An O atom (neighbours Ga at 1.91 Å (which has 4 O), Ga at 1.92 Å (4 O), Ga at 1.95 Å (5 O); 1.63 Å from the defect) at an O vacancy (charge +2; the missing O was bonded to 2 Ga and 1 Zn; nearest metals Ga at 1.8 Å, Zn at 2.4 Å, Ga at 2.5 Å, Ga at 3.2 Å and Ga at 3.5 Å) in amorphous Ga-Zn-O with Ga:Zn = 5:1 was studied in LAK with a full core hole on r2SCAN geometries (remark: such values missed their lab check; a learned potential made the glass), where its O K-edge absorption onset shift relative to the same atom without the defect equals -0.28 eV and its centre-of-gravity shift of the O K-edge absorption spectrum with respect to the same atom in the defect-free cell equals -0.08 eV.
An O atom (of a hydroxyl; neighbours Ga at 1.90 Å (which has 5 O), Zn at 2.02 Å (4 O); H at 0.973 Å; 0.97 Å from the defect) at interstitial H (charge +1; as a hydroxyl; nearest metals Ga at 2.4 Å, Ga at 2.4 Å, Zn at 2.5 Å, Zn at 2.6 Å and Zn at 2.9 Å) in amorphous Ga-Zn-O with Ga:Zn = 1:1 was studied in r2SCAN with a full core hole (remark: such values missed their lab check; a learned potential made the glass), where its O K-edge absorption onset shift relative to the same atom without the defect equals 1.70 eV and its centre-of-gravity shift of the O K-edge absorption spectrum with respect to the same atom in the defect-free cell equals 0.63 eV.